We ran r2SCAN+rVV10 on C8H4O8Pb2 (space group P-1) and found that its ΔE_hull is 159 meV/atom, its atomization energy per atom is 5.37 eV atom⁻¹, its mass per unit volume is 4.50 g/cm³ and its ΔHf (incl. SOC) is -0.796 eV atom⁻¹.
We ran r2SCAN+rVV10 on InSbBr6 (space group C2) and found that its ΔE_hull is 15 meV/atom, its atomization energy per atom is 2.61 eV atom⁻¹, its mass per unit volume is 4.60 g/cm³ and its ΔHf (incl. SOC) is -0.812 eV atom⁻¹.